DFT results

amorphous InGaZnO4 of low density (4.75 g/cm³), Zn atom (bonded to 4 O; 3.36 Å from the defect) at interstitial H (charge -1; as a hydroxyl; nearest metals Ga at 2.4 Å, Zn at 2.6 Å, In at 2.6 Å, Ga at 3.0 Å and Ga at 3.1 Å); r2SCAN (remark: not checked against measurements; a learned potential made the glass; metals trap two of the electrons, and in HSE06 such forms are almost never as stable as charge +1; includes a lasting rearrangement of the glass; without the cell's charged background, about 0.2 eV higher per unit of positive charge; with the core hole its sign may differ); Zn 1s XPS binding energy shift (initial-state approximation) referenced to the mean of all Zn sites in the defect-free film -0.48 eV; initial-state ΔBE(Zn 1s) vs. the same atom without the defect -0.10 eV